* reduced-density amorphous InGaZnO₄ (ρ = 4.75 g cm⁻³), O atom (bonded to 1 In and 2 Ga at 1.85 to 2.04 Å), melt-quench model no. 3, without defects: r2SCAN with semicore states (remark: such values missed their lab check; a learned potential made the glass) quadrupole coupling C_Q of ¹⁷O 5.44 MHz
* amorphous In-Ga-Zn-O (In:Ga:Zn = 1:1:2), O atom (bonded to 2 In and 2 Zn; 3.00 Å from the defect) at an O vacancy holding two H (charge +2; as one H on metal and a hydroxyl; the missing O was bonded to 1 In, 1 Ga and 2 Zn; nearest metals In at 2.0 Å, Zn at 2.2 Å, Zn at 2.4 Å, Ga at 2.6 Å and Zn at 3.5 Å): DFT (r2SCAN) (remark: such values missed their lab check; a learned potential made the glass; includes a lasting rearrangement of the glass) quadrupole coupling C_Q of ¹⁷O 1.12 MHz, field-gradient asymmetry η 0.73
* amorphous In-Ga-Zn-O (In:Ga:Zn = 4:1:1), O atom (bonded to 3 In and 1 Ga; 3.79 Å from the defect) at an O vacancy (charge +2; the missing O was bonded to 2 In and 2 Ga; nearest metals Ga at 2.2 Å, In at 2.3 Å, In at 2.5 Å, Ga at 2.8 Å and Zn at 3.3 Å): DFT (r2SCAN) (remark: such values missed their lab check; a learned potential made the glass; includes a lasting rearrangement of the glass) quadrupole coupling C_Q of ¹⁷O -2.19 MHz, field-gradient asymmetry η 0.70
* amorphous In2O3, O atom (neighbours In at 2.09 Å (which has 4 O), In at 2.12 Å (5 O), In at 2.20 Å (7 O), In at 2.54 Å (5 O); 2.68 Å from the defect) at interstitial H (charge -1; as H on metal; nearest metals In at 1.9 Å, In at 1.9 Å, In at 2.7 Å, In at 2.7 Å and In at 3.4 Å): HSE06 on r2SCAN geometries (remark: such values missed their lab check; a learned potential made the glass; usually not the lowest form at this charge; includes a lasting rearrangement of the glass) quadrupole coupling C_Q of ¹⁷O 2.19 MHz, field-gradient asymmetry η 0.49
* amorphous In-Ga-Zn-O (In:Ga:Zn = 1:1:4), O atom (bonded to 1 In, 1 Ga and 1 Zn; 2.98 Å from the defect) at an O vacancy holding one H (charge -1; as H on metal; the missing O was bonded to 1 Ga and 2 Zn; nearest metals Ga at 1.9 Å, Zn at 2.0 Å, Zn at 2.5 Å, Zn at 3.5 Å and Zn at 3.6 Å): DFT (r2SCAN) (remark: such values missed their lab check; a learned potential made the glass; metals trap two of the electrons, and in HSE06 such forms are almost never as stable as charge +1; includes a lasting rearrangement of the glass) quadrupole coupling C_Q of ¹⁷O -4.06 MHz, field-gradient asymmetry η 0.54
* amorphous In-Ga-Zn-O (In:Ga:Zn = 10:1:1), O atom (bonded to 3 In; 2.66 Å from the defect) at an O vacancy holding one H (charge -1; as H on metal; the missing O was bonded to 3 In and 1 Zn; nearest metals In at 1.7 Å, In at 2.0 Å, In at 2.3 Å, In at 3.5 Å and In at 3.9 Å): DFT (r2SCAN) (remark: such values missed their lab check; a learned potential made the glass; it may ionize in a larger cell; metals trap two of the electrons, and in HSE06 such forms are almost never as stable as charge +1) quadrupole coupling C_Q of ¹⁷O 5.01 MHz, field-gradient asymmetry η 0.72
* amorphous In-Ga-Zn-O (In:Ga:Zn = 5:1:3), O atom (bonded to 2 In, 1 Ga and 1 Zn; 3.17 Å from the defect) at interstitial H (charge +1; as a hydroxyl; nearest metals In at 2.5 Å, In at 2.7 Å, Zn at 2.8 Å, In at 2.9 Å and In at 3.0 Å): DFT (r2SCAN) (remark: such values missed their lab check; a learned potential made the glass) quadrupole coupling C_Q of ¹⁷O 3.08 MHz, field-gradient asymmetry η 0.66
* amorphous In-Ga-Zn-O (In:Ga:Zn = 1:3:2), O atom (bonded to 2 Ga and 1 Zn; 3.79 Å from the defect) at interstitial H (charge -1; as a hydroxyl; nearest metals Zn at 2.4 Å, Zn at 2.5 Å, Zn at 2.8 Å, In at 2.9 Å and Ga at 2.9 Å): HSE06 on r2SCAN geometries (remark: such values missed their lab check; a learned potential made the glass; metals trap two of the electrons, and in HSE06 such forms are almost never as stable as charge +1) quadrupole coupling C_Q of ¹⁷O 4.62 MHz